First-principles data

## α-V2O5 (space group Pmmn), +4.5% uniaxial strain along [010]
MACE-MPA-0 (machine-learned potential) results
remark: doubtful: it relaxed to a cell whose proportions differ from the given one's by over 8%
minimum optical phonon frequency ω_min at the Γ point (imaginary modes negative): 64.68 cm^-1

## scandium telluride Sc2Te (space group No. 194)
DFT (PBEsol) results
minimum optical phonon frequency ω_min at the Γ point (imaginary modes negative): 52.75 cm^-1

## manganese gallium silicide MnGaSi (space group No. 139)
HISS results
minimum optical phonon frequency ω_min at the Γ point (imaginary modes negative): 95.84 cm^-1

## Rb2SnBrI3 (space group No. 71)
PET-OMat-S (machine-learned potential) results
minimum optical phonon frequency ω_min at the Γ point (imaginary modes negative): -26.32 cm^-1

## In4BiSb3 (space group P-43m), +0.8% uniaxial strain along [001]
MACE-MPA-0 (machine-learned potential) results
minimum optical phonon frequency ω_min at the Γ point (imaginary modes negative): 37.39 cm^-1

## intermetallic Ti2MnRu (space group No. 225)
r2SCAN meta-GGA results
remark: doubtful
minimum optical phonon frequency ω_min at the Γ point (imaginary modes negative): 224.7 cm^-1

## intermetallic Ba2Zn2Al (space group No. 71)
r2SCAN meta-GGA results
minimum optical phonon frequency ω_min at the Γ point (imaginary modes negative): 52.05 cm^-1

## CrB-type NbB, -1.6% equibiaxial strain in (001)
HSE06 hybrid DFT results
minimum optical phonon frequency ω_min at the Γ point (imaginary modes negative): 229.2 cm^-1

## ordered In0.5Al0.5P0.75As0.25 (space group No. 115), uniaxial strain ε = +1.5% along [110]
r2SCAN meta-GGA results
minimum optical phonon frequency ω_min at the Γ point (imaginary modes negative): 54.10 cm^-1

## ordered In0.5Al0.5P0.5As0.5 (space group No. 160), +0.5% equibiaxial strain in (0001)
r2SCAN meta-GGA results
minimum optical phonon frequency ω_min at the Γ point (imaginary modes negative): 65.57 cm^-1
orientation-averaged phonon thermal conductivity at 300 K: 36.92 W/(m K)
κ_L (⊥ c, 300 K): 39.36 W/(m K)
κ_L,c(300 K): 32.05 W/(m K)
mean κ_lat of the monoisotopic crystal at T = 300 K: 37.02 W/(m K)

## ordered Ge0.5Sn2.5C (space group No. 160)
PET-MAD-S 1.6 (machine-learned potential) results
minimum optical phonon frequency ω_min at the Γ point (imaginary modes negative): 13.63 cm^-1

## intermetallic ZrAl2 (space group No. 191)
HISS results
minimum optical phonon frequency ω_min at the Γ point (imaginary modes negative): 157.5 cm^-1

## strontium tin bromide SrSnBr6 (space group No. 225)
DFT-LDA results
minimum optical phonon frequency ω_min at the Γ point (imaginary modes negative): -36.79 cm^-1
birefringence Δn (n_e − n_o): 0.000

## lithium tin selenide Li2SnSe3 (space group No. 44)
SG4 results
minimum optical phonon frequency ω_min at the Γ point (imaginary modes negative): 38.67 cm^-1

## Ge13C (space group No. 119)
r2SCAN meta-GGA results
minimum optical phonon frequency ω_min at the Γ point (imaginary modes negative): 52.36 cm^-1

## ordered In0.5Al0.5P0.25As0.75 (space group No. 115), +2% equibiaxial strain in (110)
r2SCAN meta-GGA results
minimum optical phonon frequency ω_min at the Γ point (imaginary modes negative): 59.16 cm^-1

## lithium cadmium tin bromide Li2CdSnBr6 (space group No. 146)
PET-MAD-S 1.6 (machine-learned potential) results
minimum optical phonon frequency ω_min at the Γ point (imaginary modes negative): 50.85 cm^-1

## intermetallic Ti4Ag (space group No. 139)
SevenNet-l3i5 (machine-learned potential) results
minimum optical phonon frequency ω_min at the Γ point (imaginary modes negative): 72.02 cm^-1

## intermetallic TiCo4Al3 (space group No. 139)
PET-OMat-S (machine-learned potential) results
minimum optical phonon frequency ω_min at the Γ point (imaginary modes negative): 191.9 cm^-1

## silver copper titanium selenide Ag2Cu2TiSe4 (space group No. 121), cell parameters taken from Ag2Cu2TiS4
PBE0 results
minimum optical phonon frequency ω_min at the Γ point (imaginary modes negative): 26.06 cm^-1

## SrAgSeCl (space group No. 129)
r2SCAN meta-GGA results
minimum optical phonon frequency ω_min at the Γ point (imaginary modes negative): 35.04 cm^-1
orientationally averaged electronic relative permittivity ε_r,∞: 5.476
n_avg (long-wavelength limit, mean over directions): 2.340

## titanium gallium carbide Ti6Ga2C (space group No. 123), uniaxially strained by +2% along [001], zero transverse strain
PET-MAD-S 1.6 (machine-learned potential) results
minimum optical phonon frequency ω_min at the Γ point (imaginary modes negative): 120.2 cm^-1

## cubic CsCdCl3 (space group Pm-3m), +4.5% biaxial strain in the (001) plane, other dimensions held
BLYP results
minimum optical phonon frequency ω_min at the Γ point (imaginary modes negative): -36.50 cm^-1

## intermetallic Sc2Sn (space group No. 139)
r2SCAN meta-GGA results
minimum optical phonon frequency ω_min at the Γ point (imaginary modes negative): 142.3 cm^-1